DFT results

With r2SCAN, we obtain for La2MgSn9 (space group P4/mmm) a La-5d N(EF) per eV per La atom of 0.50, a La-4f N(EF) per eV per La atom of 0.19, a Sn-5s N(EF) per eV per Sn atom of 0.079 and a Sn-5p N(EF) per eV per Sn atom of 0.40.
Calculations on orthorhombic Ga₂Cu₃Ti₃ (space group #47) with r2SCAN yield a Ti-3d N(EF) per eV per Ti atom of 0.89, a Cu-3d N(EF) per eV per Cu atom of 0.14, a Ga-4s N(EF) per eV per Ga atom of 0.027 and a Ga-4p N(EF) per eV per Ga atom of 0.23.
Calculations on rhombohedral Ni₃MnZrSc (space group #160) with r2SCAN yield a Sc-3d N(EF) per eV per Sc atom of 0.73, a Zr-4d N(EF) per eV per Zr atom of 0.99, a Mn-3d N(EF) per eV per Mn atom of 0.52 and a Ni-3d N(EF) per eV per Ni atom of 0.41.
With r2SCAN, we obtain for monoclinic NpAgNa₂Se₄ (space group #10) an Ag-4d N(EF) per eV per Ag atom of 0.39, a Np-6d N(EF) per eV per Np atom of 0.066, a Np-5f N(EF) per eV per Np atom of 0.36 and a Se-4p N(EF) per eV per Se atom of 0.48.
Calculations on CdPaI2F6 (space group Cmmm) with r2SCAN+rVV10 yield a Cd-4d N(EF) per eV per Cd atom of 0.001, a Pa-6d N(EF) per eV per Pa atom of 0.00, a Pa-5f N(EF) per eV per Pa atom of 0.064, an I-5p N(EF) per eV per I atom of 0.23 and a F-2p N(EF) per eV per F atom of 0.00.
With r2SCAN, we obtain for monoclinic Ga₃CoCa (space group #12) a Ca-3d N(EF) per eV per Ca atom of 0.24, a Co-3d N(EF) per eV per Co atom of 0.54, a Ga-4s N(EF) per eV per Ga atom of 0.025 and a Ga-4p N(EF) per eV per Ga atom of 0.19.
Calculations on tetragonal Sn₄CuIr₃La₂ (space group #115) with r2SCAN yield a La-5d N(EF) per eV per La atom of 0.71, a La-4f N(EF) per eV per La atom of 0.082, an Ir-5d N(EF) per eV per Ir atom of 0.64, a Cu-3d N(EF) per eV per Cu atom of 0.13, a Sn-5s N(EF) per eV per Sn atom of 0.033 and a Sn-5p N(EF) per eV per Sn atom of 0.40.
With r2SCAN, we obtain for tetragonal Rh₂BaP₄ (space group #139) a Ba-5d N(EF) per eV per Ba atom of 0.32, a Rh-4d N(EF) per eV per Rh atom of 0.73 and a P-3p N(EF) per eV per P atom of 0.25.
With r2SCAN, we obtain for LiY4Ru3 (space group P4/mmm) an Y-4d N(EF) per eV per Y atom of 0.35 and a Ru-4d N(EF) per eV per Ru atom of 0.32.
With r2SCAN, we obtain for trigonal Ti₂ULi₆N₆ (space group #162) a U-6d N(EF) per eV per U atom of 0.064, a U-5f N(EF) per eV per U atom of 0.47, a Ti-3d N(EF) per eV per Ti atom of 0.68 and a N-2p N(EF) per eV per N atom of 0.036.
With r2SCAN+rVV10, we obtain for tetragonal BiGa₄Sb₂Te (space group #121) a Te-5s N(EF) per eV per Te atom of 0.056 and a Te-5p N(EF) per eV per Te atom of 0.28.
With r2SCAN, we obtain for tetragonal ordered MgIn₃.₇₅Ga₀.₂₅ (space group #123) an In-5s N(EF) per eV per In atom of 0.13, an In-5p N(EF) per eV per In atom of 0.30, a Ga-4s N(EF) per eV per Ga atom of 0.15 and a Ga-4p N(EF) per eV per Ga atom of 0.30.